{"compound": "YbMgSn", "space_group": "P31m, No. 157", "system": "Ga_Sn (next to 3 Mg and 6 Yb), on 1 of 9 sublattice sites", "method": "r2SCAN", "computed gap between filled and empty levels [eV]": 0.000}
{"compound": "CdIn5Ga2As6Sb2", "space_group": "Cm, No. 8", "system": "far configuration", "method": "r2SCAN-L", "computed gap between filled and empty levels [eV]": 0.000}
{"compound": "MgCoF4", "space_group": "Cmmm, No. 65", "system": "biaxial ε∥ = +1% on (001) ≡ {001}_tet", "method": "SCAN", "computed gap between filled and empty levels [eV]": 2.035}
{"compound": "GaAl5PAs5", "space_group": "R3, No. 146", "system": "Vac_As× (site 1 of 3), 24-atom supercell", "method": "DD-RSH-CAM", "computed gap between filled and empty levels [eV]": 0.000, "largest spin moment on one atom [μB]": 0.085}
{"compound": "W2Mo2S5Te3", "space_group": "P3m1", "system": "neutral O interstitial, 48-atom cell", "method": "HSE06", "remark": "doubtful: the cells may differ in a second way, such as a distortion that only some of them made, so their differences needn't come from the stated change", "computed gap between filled and empty levels [eV]": 0.044}
{"compound": "Hf5RuZn4", "space_group": "P4/mmm, No. 123", "method": "r2SCAN+rVV10", "computed gap between filled and empty levels [eV]": 0.000}
{"compound": "Ag3Cu3P2S8", "space_group": "P1, No. 1", "system": "Zn_Cu (site 2 of 3), on 1 of 6 sublattice sites", "method": "HSE06", "computed gap between filled and empty levels [eV]": 0.927, "net spin moment of the cell [μB]": 1, "largest spin moment on one atom [μB]": 0.231}
{"compound": "ordered W0.5Mo0.5O3", "space_group": "Pm, No. 6", "system": "N_O (site 1 of 6), on 1 of 24 sublattice sites", "method": "r2SCAN+rVV10", "computed gap between filled and empty levels [eV]": 1.269}
{"compound": "cubic BAs", "system": "Pd_B, on 1 of 27 sublattice sites", "method": "AM05", "computed gap between filled and empty levels [eV]": 0.000}
{"compound": "KBPO4F", "space_group": "Cc", "system": "neutral F vacancy, 48-atom cell", "method": "DD-RSH-CAM", "computed gap between filled and empty levels [eV]": 5.705, "net spin moment of the cell [μB]": 1, "largest spin moment on one atom [μB]": 0.189}
{"compound": "ordered PbS0.75Se0.25", "space_group": "Fmm2, No. 42", "system": "Pb_i×, 32-atom supercell", "method": "PBEsol", "computed gap between filled and empty levels [eV]": 0.000}
{"compound": "CdIn7P4As3Sb", "space_group": "P1", "system": "middle pair", "method": "PBEsol", "computed gap between filled and empty levels [eV]": 0.000}